First-principles data

| crystal | symmetry | case | functional | remark | result |
|---|---|---|---|---|---|
| (100) Al3Ru4Mo surface | I4/mmm | 4.2 Å slab | r2SCAN meta-GGA | - | average DOS within approximately ±0.2 eV of the Fermi level 1.062 states/eV per atom |
| VNi2Te3 | P21/m | sheet, 2 layers | DFT-LDA | - | average DOS within approximately ±0.2 eV of the Fermi level 0.656 states/eV per atom |
| (11-20) ordered Mg0.5Hg0.25Zn0.25Te surface | P3m1 | 11.2 Å slab | HSE06 hybrid DFT | - | calculated minimum direct band gap 2.186 eV |
| ordered Cd0.75Zn0.25S0.25Se0.75 | P3m1 | - | HISS | - | calculated width of the largest electronic gap close to EF 1.964 eV; calculated highest occupied to lowest unoccupied eigenvalue gap 1.964 eV |
| Sc5SiSe4 | I4/m | - | DFT (PBEsol) | - | single-crystal elastic constant C33 219.5 GPa; single-crystal elastic constant C44 35.59 GPa; ν_VRH 0.254; polycrystalline longitudinal sound velocity 5.703 km/s; polycrystalline shear wave velocity 3.274 km/s; ΘD (elastic) 400.9 K |
| ordered Fr2KI2.5Cl0.5 | P-3m1 | - | HSE06 hybrid DFT | - | E_f -1.71 eV/atom |
| AgRhMg6 | I4/mmm | neutral V_Ag defect, relative to the pure elements, supercell of 72 atoms | r2SCAN meta-GGA | - | E_f 0.41 eV |
| CuC2NH2Br | - | sheet | r2SCAN+D3(BJ)-ATM | - | calculated width of the largest electronic gap close to EF 0.896 eV; calculated highest occupied to lowest unoccupied eigenvalue gap 0.896 eV |
| (100) BiSrCs surface | P4/nmm | 11.4 Å slab | DFT (PBEsol) | - | electron affinity (EA) 2.29 eV |
| Os4BaSb12 skutterudite | - | neutral Xe_i defect, cell size N_atoms = 34 | r2SCAN+D3(BJ)-ATM | doubtful: the cell, or its vacuum, may be too small for this result | average DOS within approximately ±0.4 eV of the Fermi level 0.312 states/eV per atom |
| (110) Au4NiY5 surface | P4/mmm | 5.0 Å slab | r2SCAN+rVV10 | doubtful: it includes the strain energy of another functional's geometry | E_surf 1.22 J m-2 |
| CaOBr | - | Te_Br defect in a sheet, 1 of 8 replaced | HSE06 hybrid DFT | - | substitutional energy 2.98 eV |
| YCaS2 | P6_3/mmc | Sr_Ca defect, 1 of 8 replaced | PET-MAD-S 1.6 (machine-learned potential) | - | substitutional energy 0.02 eV |
| AgInTe2 (silver indium ditelluride) | I-42d | Lu_In defect, 1 of 8 replaced | optB88-vdW | - | calculated highest occupied to lowest unoccupied eigenvalue gap 0.187 eV |
| Ta6Mo | I4/mmm | (001) surface, 11.5 Å film | r2SCAN+SOC | - | average DOS within approximately ±0.2 eV of the Fermi level 0.964 states/eV per atom |
| WV | Imma | - | DFT (PBEsol) | - | average DOS within approximately ±0.2 eV of the Fermi level 0.812 states/eV per atom; ⟨vF⟩ 4.750 10⁵ m/s |
| Sc4C2SbP | P-6m2 | Sn substituting for Sb, 1 in 4 | r2SCAN-L | - | average DOS within approximately ±0.4 eV of the Fermi level 0.228 states/eV per atom |
| (100) AuAsO4 surface | I-4 | 12.1 Å slab | HSEsol+SOC | - | electron affinity (EA) 5.67 eV |
| TlHgCl | - | (100) thin film, thickness t ≈ 9 Å (ordered-cell indices), Br substitution at the outermost Cl sites | HSE06 hybrid DFT | - | electron affinity (EA) 3.79 eV |
| (101) GaAuZr4 surface | P4/mcc | 8.4 Å slab | DFT (PBEsol) | - | work function Φ 3.74 eV |
| Sn7Y3 | Cmmm | neutral V_Sn defect (site 1 of 4), in the yttrium-rich limit, using a cell of 30 atoms | HSE06 hybrid DFT | doubtful: it includes the strain energy of another functional's geometry | E_f -0.49 eV |
| MoCuAl4 | P4/mmm | (101) surface, 13.5 Å film | HSE06 hybrid DFT | - | calculated energy band gap 0.00 eV |
| MgLaSn | I4/mmm | - | DFT-LDA | doubtful: it includes the strain energy of another functional's geometry | E_f -0.62 eV/atom |
| V3PO7 | R3m | - | HSE06 hybrid DFT | - | lattice parameter a 8.013 Å; lattice parameter c 6.910 Å; density 3.835 g/cm3; average nearest-neighbour interatomic distance 1.728 Å; minimum nearest-neighbour distance 1.517 Å |